First-principles data

[MS2] SrCa2P2 in #164: formation enthalpy = -1.24 eV atom⁻¹
[LDA] MgCuTeF in #129: formation enthalpy = -1.50 eV atom⁻¹
[LDA] Ru2GeO in R3m: formation enthalpy = -0.25 eV atom⁻¹
[r²SCAN] MnAu2 in #139: formation enthalpy = -0.31 eV atom⁻¹
[WC] PtCuAl in #40 (remark: doubtful: it includes the strain energy of another functional's geometry): formation enthalpy = -0.59 eV atom⁻¹
[r²SCAN] Ti3Mo3Al2 in #25: formation enthalpy = -0.25 eV atom⁻¹
[optB88-vdW] TiPt5P in #123: formation enthalpy = -0.65 eV atom⁻¹
[GGA-PBEsol] Ti4AuAg in #123: formation enthalpy = -0.23 eV atom⁻¹
[OFR2] ordered Hf0.5Zr0.5Se2 in #12 (remark: doubtful: it includes the strain energy of another functional's geometry): formation enthalpy = -1.46 eV atom⁻¹
[GGA-PBEsol] LaGd2In in #123 (remark: not the ground state): formation enthalpy = -0.27 eV atom⁻¹
[r²SCAN] Cd3HgS3Te in P3m1: formation enthalpy = -0.58 eV atom⁻¹
[MACE-MPA-0 (machine-learned potential)] La4Y2O9 in #164: formation enthalpy = -3.59 eV atom⁻¹
[PET-OMat-S (machine-learned potential)] LiVPtZn in #216: formation enthalpy = -0.39 eV atom⁻¹
[HSE06] TiNiSb in #186 (remark: doubtful: it includes the strain energy of another functional's geometry): formation enthalpy = -0.58 eV atom⁻¹
[r²SCAN+D3(BJ)] BaNaAuF6 in #5: formation enthalpy = -2.51 eV atom⁻¹
[vdW-DF3-opt1] ZnCd3S2Te2 in #8: formation enthalpy = -0.54 eV atom⁻¹
[rVV10] CuGeAs2 in I-42d (remark: doubtful: it includes the strain energy of another functional's geometry): formation enthalpy = 0.04 eV atom⁻¹
[AM05] MgSc3Ir2 in #123: formation enthalpy = -0.68 eV atom⁻¹
[r²SCAN] ordered Ag2Te0.25Se0.75 in #1: formation enthalpy = -0.12 eV atom⁻¹
[LDA] SrPt3Ga2 in #191: formation enthalpy = -0.89 eV atom⁻¹
[PET-MAD-S 1.6 (machine-learned potential)] TiNbSb in #139: formation enthalpy = -0.45 eV atom⁻¹
[PET-OMat-S (machine-learned potential)] HfVGe2 in Imm2: formation enthalpy = -0.14 eV atom⁻¹
[PET-OMAD-S (machine-learned potential)] dipotassium telluride in #129: formation enthalpy = -0.96 eV atom⁻¹
[LDA] LaAg2Sn2 in I4/mmm: formation enthalpy = -0.48 eV atom⁻¹
[r²SCAN+SOC] Ga3AlAsSb3 in #156: formation enthalpy = -0.26 eV atom⁻¹
[SCAN] Hf2TaCN2 in #139: formation enthalpy = -1.51 eV atom⁻¹
[AM05] BaPdHgIn in #160: formation enthalpy = -0.45 eV atom⁻¹
[MACE-MPA-0 (machine-learned potential)] Nb2RuNiSn2 in I-42d: formation enthalpy = -0.26 eV atom⁻¹
[rev-vdW-DF2] potassium monosilicide in #156: formation enthalpy = 0.04 eV atom⁻¹
[SCAN] Zr2CSb in #194 (remark: doubtful: it includes the strain energy of another functional's geometry): formation enthalpy = -0.93 eV atom⁻¹
[GGA-PBEsol] Ti2B in #160: formation enthalpy = -0.52 eV atom⁻¹
[RPA@r²SCAN] AlAsSiSe in #156: formation enthalpy = -0.51 eV atom⁻¹